DFT results

formula	symmetry	system	theory	remark	result
AlPdTi	P6_3/mmc, No. 194	(10-10) slab, 15.4 Å thick	GGA-PBEsol	-	surface energy 2.2 J/m2
PdRu4Si5	P4/mmm, No. 123	(110) slab, 8.3 Å thick	HISS	-	calculated band gap 0.0 eV
TlYSeTe	P-6m2, No. 187	(11-20) slab, 6.3 Å thick	HSE	-	calculated smallest direct gap 2.029 eV
Ru2YbGe2	I4/mmm, No. 139	(100) slab, 10.5 Å thick	HSEsol	-	work function 4.4 eV
La4GeP2Se	P-1, No. 2	-	GGA-PBEsol	-	formation energy -1.5 eV/atom
ScNa2SbTe4	P2/m, No. 10	neutral tellurium on the antimony site (TeSb), relative to the pure elements, supercell of 32 atoms	HSE	doubtful: it includes the strain energy of another functional's geometry	formation energy 1.6 eV
Al5Zn2Sr	Immm, No. 71	(010) slab, 14.6 Å thick	vdW-DF3-opt2	-	work function 4.1 eV
Al3CuNi4	P4/mmm, No. 123	(110) slab, 8.1 Å thick	r²SCAN	-	calculated band gap 0.0 eV
BiK2Rb	P-6m2, No. 187	(11-20) slab, 9.3 Å thick	GGA-PBEsol	-	surface energy 0.3 J/m2
TiCdNa2O4	I-4, No. 82	-	HSE	-	calculated widest gap near the Fermi level 4.378 eV; calculated gap between filled and empty levels 4.378 eV
K4InBr2Cl3	C2/m	-	r²SCAN	-	hole mass (harmonic mean over directions) 1.022 m_e; energy of mixing from K4InBr5 and K4InCl5 in the I4/m structure 5.790 meV/atom
PdAu5InSb	Amm2	-	r²SCAN	-	formation energy -0.1 eV/atom
Cu2ZnSnS4	I-4	-	DFT-LDA	-	calculated gap between filled and empty levels 0.130 eV
Al2In2P3Sb	R3m, No. 160	tellurium substitutional on antimony (TeSb), substituted fraction x = 1/4	GGA-PBEsol	-	substitution energy -0.1 eV
W4Nb5	I4/mmm, No. 139	-	r²SCAN	-	lattice constant a 9.731 Å; lattice constant c 3.219 Å
Li2Rb3I5	Immm, No. 71	selenium substitutional on iodine (SeI) (4-fold site), substituted fraction x = 1/25	r²SCAN+D3(BJ)-ATM	-	net spin moment of the cell 1 μB; largest spin moment on one atom 0.488 μB
Mo5Ta3	I4/mmm, No. 139	-	mBEEF	doubtful: it includes the strain energy of another functional's geometry	formation energy -0.2 eV/atom
NiNbHfSi2	C2/m, No. 12	-	MACE-MPA-0 (machine-learned potential)	-	formation energy -0.8 eV/atom
Ba2MgBiO6	Fm-3m	Ca substituting for Mg, 1 in 4	r²SCAN	-	lattice constant a 8.431 Å; mean distance from the doped site to its 6 nearest neighbours 2.194 Å; change in volume per atom 3.168 %
TiNi2Cu	Pmmn	(100) surface, 6.3 Å film	r²SCAN+rVV10	-	work function 4.7 eV
Zn4RbP3	R-3m, No. 166	tellurium substitutional on phosphorus (TeP) (4-fold site), substituted fraction x = 1/12	PBEsol+D3	doubtful: it includes the strain energy of another functional's geometry	substitution energy 0.1 eV
InLaMgSr	F-43m, No. 216	(110) slab, 8.4 Å thick	GGA-PBEsol	-	surface energy 0.7 J/m2
Tl2ZrBr6	R-3	sheet, 1 layer	r²SCAN+rVV10	-	cleavage energy 0.3 J/m2
WCo2Pt	I-4m2	(100) surface, 9.1 Å film	r²SCAN+rVV10	doubtful: it includes the strain energy of another functional's geometry	surface energy 3.3 J/m2
Mo3NbTa4	Pmmm, No. 47	neutral oxygen in an interstitial position (O_i), relative to the pure elements, supercell of 32 atoms	DFT-LDA	doubtful: it includes the strain energy of another functional's geometry	formation energy -3.6 eV
Na3Cs3As2	R-3m, No. 166	lead substitutional on sodium (PbNa), substituted fraction x = 1/12	HSE	doubtful: the cell's symmetry or starting geometry may have kept it from a lower structure	net spin moment of the cell 3 μB; largest spin moment on one atom 0.421 μB
InRh2Hf2	P4/mbm, No. 127	-	r²SCAN	-	formation energy -0.8 eV/atom
Ga7CuBa2	C222, No. 21	-	r²SCAN	-	density of states within about 0.4 eV of the Fermi level 0.337 states/eV per atom
SnVTi2	P4/mmm, No. 123	-	HSE03	-	density of states within about 0.2 eV of the Fermi level 0.563 states/eV per atom; mean Fermi velocity 4.038 10⁵ m/s
Nb2Te3Se3	Pm	-	TM	-	calculated band gap 0.0 eV
VKCl6	F-43m, No. 216	neutral chlorine vacancy (Vac_Cl), relative to the pure elements, supercell of 32 atoms	MACE-MPA-0+D3(BJ) (machine-learned potential)	-	formation energy 0.7 eV
Pd4Sr2GeAs3	C222, No. 21	lanthanum substitutional on strontium (LaSr), substituted fraction x = 1/6	r²SCAN	-	density of states within about 0.4 eV of the Fermi level 0.487 states/eV per atom